HSE gives a (112̄0) slab of InSc₂S (about 9 Å thick (on the ordered crystal's own axes), with Se for the outermost S) a vacuum work function of 2.99 eV. HSE gives the (110) facet of MoTi₅ [P1̄, No. 2] (7.9 Å film) a vacuum work function of 3.89 eV. v2-sregTM gives a (10-10) film of Mg6La2Ge3 (about 7 Å thick (on the ordered crystal's own axes), with Sn for the outermost Ge) a vacuum work function of 3.87 eV. MVS predicts that the (001) surface of Mg5Au6Ga [Immm] (6.9 Å film) (remark: doubtful) has a vacuum work function of 4.13 eV. GGA-PBEsol gives the (110) facet of ZnMoZrHf [P4mm, No. 99] (4.8 Å film) a vacuum work function of 4.20 eV. HSE predicts that the (100) facet of FeTlS₂ [C2/m, No. 12] (15.1 Å film) (remark: not the ground state; doubtful) has a vacuum work function of 4.02 eV. vdW-DF3-opt2 gives the (100) facet of RuNiCaGe₂ [I4̄m2, No. 119] (6.0 Å film) a vacuum work function of 4.37 eV. r2SCAN+rVV10 gives the (101̄0) facet of Al₂In₃Ti₃ [P6̄2m, No. 189] (6.4 Å film) a vacuum work function of 3.90 eV.